Calculated properties

| crystal | symmetry | system | functional | remark | mean electron effective mass [m_e] |
|---|---|---|---|---|---|
| ScSiGeNbO₈ | I4̄m2, no. 119 | - | PBEsol | - | 2.15 |
| 2H-WSSe | P6₃mc, no. 186 | - | PBE | - | 0.47 |
| SbBiSeTe2 | R3m | sheet, 3 layers | PBE+D3(BJ) | doubtful: the gap is so narrow that the bands may be inverted | 0.08 |
| ZrSSe | C2/m, no. 12 | nanosheet, 2-layer stack | r2SCAN+D3(BJ) | - | 0.59 |